DFT results

1. SbSiTe4 (space group P-1), no spin: r2SCAN+rVV10 atomic volume 33.8 Å^3/atom
2. Cu2MoO6 (space group C2/m): r2SCAN+rVV10 (remark: the magnetic order is undecided) maximum local moment m_max 0.65 μ_B, μ_0M_s 0.00 T, energy by which FM order is favored over the best competing order -42 meV per magnetic atom
3. NiSi2S5 (space group C2/m): r2SCAN+rVV10 calculated minimum direct band gap 0.74 eV
4. Re4Ir5B (space group P-6m2): r2SCAN meta-GGA D_calc 21.02 g cm⁻³, signed distance to the hull of all other phases (positive above) 107 meV per atom, E_coh 7.32 eV per atom, N(EF) 0.55 per eV per atom